Calculated properties

Calculations on a (11-20)-oriented Sc2InS surface (R3m, rhombohedral) (film thickness 3.5 Å) with vdW-DF3-opt2 yield a density of electronic states g(E) within roughly 0.2 eV on either side of the Fermi level of 1.133 states/eV per atom.

Calculations on a (11-20)-oriented Ti4C3O surface (R-3m, rhombohedral) (film thickness 7.6 Å) with DFT-HSE06 yield a density of electronic states g(E) within roughly 0.2 eV on either side of the Fermi level of 0.203 states/eV per atom.

Calculations on a (100)-oriented film of CoCu2Al4 (~12 Å thick, indexed on the ordered crystal's axes) with DFT-HSE06 yield a density of electronic states g(E) within roughly 0.2 eV on either side of the Fermi level of 0.320 states/eV per atom.

With DFT-HSE06, we obtain for TaMn5Al4 (P4/mmm, tetragonal) a density of electronic states g(E) within roughly 0.2 eV on either side of the Fermi level of 0.324 states/eV per atom, a DOS spin polarization near EF of -4.56 % and a largest on-site spin moment of 3.535 μB.

Calculations on a (010)-oriented Ta5Pt surface (Cmmm, orthorhombic) (film thickness 13.5 Å) with DFT-HSE06 yield a density of electronic states g(E) within roughly 0.2 eV on either side of the Fermi level of 0.792 states/eV per atom.

With r2SCAN+SOC, we obtain for Pt5Cu (C2/m, monoclinic) a density of electronic states g(E) within roughly 0.2 eV on either side of the Fermi level of 1.056 states/eV per atom.

With DFT-PBEsol, we obtain for the (110) surface of V2MoMn (Fm-3m) (6.2 Å film) a density of electronic states g(E) within roughly 0.2 eV on either side of the Fermi level of 1.158 states/eV per atom, a DOS spin polarization near EF of -11.41 % and a largest on-site spin moment of 1.615 μB.

With DFT-r2SCAN, we obtain for a (10-10)-oriented CrGe surface (P6/mmm, hexagonal) (film thickness 10.0 Å) a density of electronic states g(E) within roughly 0.2 eV on either side of the Fermi level of 0.673 states/eV per atom.

Calculations on a (100)-oriented Zr2WGe2 surface (P4/mbm, tetragonal) (film thickness 10.2 Å) with DFT-r2SCAN yield a density of electronic states g(E) within roughly 0.2 eV on either side of the Fermi level of 0.714 states/eV per atom.

Calculations on ordered Mg0.75Zn0.25Ga (Immm, orthorhombic) with r2SCAN+SOC yield a density of electronic states g(E) within roughly 0.2 eV on either side of the Fermi level of 0.323 states/eV per atom.

Calculations on the (100) surface of Au6Ag2Zn3 (C2/m) (9.2 Å film) with vdW-DF2 (remark: doubtful) yield a density of electronic states g(E) within roughly 0.2 eV on either side of the Fermi level of 0.345 states/eV per atom.

With DFT-r2SCAN, we obtain for a (0001)-oriented Pd3Zn2Al2 surface (R-3m, rhombohedral) (film thickness 6.8 Å) a density of electronic states g(E) within roughly 0.2 eV on either side of the Fermi level of 0.415 states/eV per atom.

With DFT-r2SCAN, we obtain for a (010)-oriented Pd2P surface (Cmc2_1, orthorhombic) (film thickness 8.3 Å) (remark: doubtful) a density of electronic states g(E) within roughly 0.2 eV on either side of the Fermi level of 0.399 states/eV per atom.

With DFT-HSE06, we obtain for the (001) surface of Mn3Ni2 (P4/mmm) (7.6 Å film) a density of electronic states g(E) within roughly 0.2 eV on either side of the Fermi level of 0.390 states/eV per atom, a DOS spin polarization near EF of -38.20 % and a largest on-site spin moment of 4.009 μB.

With DFT-HSE06, we obtain for Hf6GaP2 (P-62m) a density of electronic states g(E) within roughly 0.2 eV on either side of the Fermi level of 0.202 states/eV per atom.

Calculations on a (001)-oriented HfAuIn surface (Cmcm, orthorhombic) (film thickness 5.1 Å) with mBEEF yield a density of electronic states g(E) within roughly 0.2 eV on either side of the Fermi level of 0.758 states/eV per atom.

Calculations on Nb2MoGa2 (P4/mbm, tetragonal) with HISS yield a density of electronic states g(E) within roughly 0.2 eV on either side of the Fermi level of 0.231 states/eV per atom.

With mBEEF, we obtain for a (100)-oriented LaPt3Sb surface (I4mm, tetragonal) (film thickness 12.5 Å) a density of electronic states g(E) within roughly 0.2 eV on either side of the Fermi level of 0.524 states/eV per atom.

With DFT-PBEsol, we obtain for a (11-20)-oriented VNiGa surface (P-6m2, hexagonal) (film thickness 4.1 Å) a density of electronic states g(E) within roughly 0.2 eV on either side of the Fermi level of 1.456 states/eV per atom.

Calculations on a (010)-oriented MgNiSi surface (Pnma, orthorhombic) (film thickness 9.9 Å) with DFT (LDA) yield a density of electronic states g(E) within roughly 0.2 eV on either side of the Fermi level of 0.433 states/eV per atom.

Calculations on Ti3Al (I4/mmm, tetragonal) with HSE12s yield a density of electronic states g(E) within roughly 0.2 eV on either side of the Fermi level of 0.629 states/eV per atom and an average vF of 3.302 10⁵ m/s.

With SCAN+rVV10, we obtain for a (11-20)-oriented BaYPd2Ga2 surface (P-3m1, trigonal) (film thickness 9.0 Å) a density of electronic states g(E) within roughly 0.2 eV on either side of the Fermi level of 0.732 states/eV per atom.

Calculations on the (100) surface of Ca3Mg2In3 (Immm) (11.7 Å film) with DFT-r2SCAN yield a density of electronic states g(E) within roughly 0.2 eV on either side of the Fermi level of 0.576 states/eV per atom.

With r2SCAN+SOC, we obtain for a (110)-oriented TaW2Mo surface (Fm-3m, cubic) (film thickness 4.5 Å) a density of electronic states g(E) within roughly 0.2 eV on either side of the Fermi level of 0.868 states/eV per atom.

With DFT-r2SCAN, we obtain for Pd4Au3 (Immm, orthorhombic) a density of electronic states g(E) within roughly 0.2 eV on either side of the Fermi level of 1.041 states/eV per atom.

Calculations on a (101)-oriented Ta4VMn5 surface (P4/mmm, tetragonal) (film thickness 11.7 Å) with MVS yield a density of electronic states g(E) within roughly 0.2 eV on either side of the Fermi level of 0.620 states/eV per atom.

Calculations on the (10-10) surface of LaNi2Ga (P63/mmc) (7.2 Å film) with DFT-HSE06 (remark: doubtful) yield a density of electronic states g(E) within roughly 0.2 eV on either side of the Fermi level of 0.444 states/eV per atom.

Calculations on a (100)-oriented Pt4Cu5Al surface (P-1, triclinic) (film thickness 8.4 Å) with r2SCAN+SOC yield a density of electronic states g(E) within roughly 0.2 eV on either side of the Fermi level of 0.391 states/eV per atom.

Calculations on a (010)-oriented TiMo11 surface (Cmmm, orthorhombic) (film thickness 13.2 Å) with DFT-r2SCAN yield a density of electronic states g(E) within roughly 0.2 eV on either side of the Fermi level of 0.642 states/eV per atom.

Calculations on a (110)-oriented ScHfN2 surface (P4/mmm, tetragonal) (film thickness 6.7 Å) with r2SCAN+D3(BJ)+SOC yield a density of electronic states g(E) within roughly 0.2 eV on either side of the Fermi level of 0.208 states/eV per atom.

With DFT-r2SCAN, we obtain for the (001) surface of In2BiTe (Cmcm) (9.2 Å film) a density of electronic states g(E) within roughly 0.2 eV on either side of the Fermi level of 0.300 states/eV per atom.

Calculations on a (001)-oriented Sc3SeS2 surface (Immm, orthorhombic) (film thickness 22.2 Å) with LDA (VWN) yield a density of electronic states g(E) within roughly 0.2 eV on either side of the Fermi level of 0.650 states/eV per atom.